Simulation summary

polar orthorhombic (Pca21) HfO2 with Na on 6.25% of the cation sites and compensating vacancies on 4.69% of the O sites (stress-free, one quasi-random Hf30Na2O61 cell, single domain, axis 1 the long one and 3 along the polarization as counted from fluorite) was studied in LDA (remark: not checked against measurements; the polar phase is strongly distorted), where its stiffness tensor element c<sub>11</sub> equals 269 GPa, its stiffness tensor element c<sub>22</sub> equals 396 GPa, its stiffness tensor element c<sub>33</sub> equals 397 GPa, its stiffness tensor element c<sub>23</sub> equals 142 GPa, its stiffness tensor element c<sub>13</sub> equals 95 GPa and its stiffness tensor element c<sub>12</sub> equals 144 GPa.
wurtzite ZnO doped with 33.3% Mn on the cation sites (stress-free, one quasi-random Zn32Mn16O48 cell, single domain) was studied in HSE06 (remark: not checked against measurements; an electronic state is unsure), where its stiffness tensor element c<sub>11</sub> equals 193 GPa, its stiffness tensor element c<sub>12</sub> equals 117 GPa, its stiffness tensor element c<sub>13</sub> equals 104 GPa, its stiffness tensor element c<sub>33</sub> equals 191 GPa and its stiffness tensor element c<sub>44</sub> equals 37 GPa.